formula & symmetry & system & functional & remark & result \\
\hline
Hf2SSe2Te & P3m1 & - & r2SCAN+D3(BJ) & doubtful & density of states within about 0.4 eV of the Fermi level 0.117 states/eV per atom \\
SrTe2 & #205 & (001) surface, 11.9 Å slab & PET-MAD-S 1.6 (machine-learned potential) & - & surface energy 0.28 J/m² \\